{"compound": "silicon", "space_group": "Fd-3m", "system": "As_Si at the extrinsic Frank partial, Burgers vector 1/3⟨111⟩, line along ⟨110⟩, fault plane (111), core structure: 5/7 ring, with every atom fourfold, one defect per 15.4 Å of line", "method": "dielectric-dependent r2SCAN hybrid on r2SCAN geometries", "remark": "the same calculation in r2SCAN missed its lab check", "dislocation binding energy of the defect with charge +1, positive if attractive [eV]": 0.33}